DFT results

r2SCAN meta-GGA predicts that InNiGe (F-43m) has a N(E) within ~0.2 eV of E<sub>F</sub> of 0.360 states/eV per atom and a Fermi velocity averaged over the Fermi surface of 8.726 10⁵ m/s.
r2SCAN meta-GGA gives an Au<sub>Cu</sub> center in Cu<sub>6</sub>GaO<sub>8</sub> (I4/mmm) (1 of 12 replaced) an energy of substitution of 1.56 eV.
r2SCAN meta-GGA predicts that La<sub>2</sub>TiN<sub>2</sub>S<sub>2</sub> (I4/mmm) has a volume per atom of 17.6 A^3/atom.
HSEsol gives D019 Ti<sub>3</sub>Sn (10-10) (P6<sub>3</sub>/mmc) (15.2 Å thick film) a N(E) within ~0.2 eV of E<sub>F</sub> of 0.809 states/eV per atom.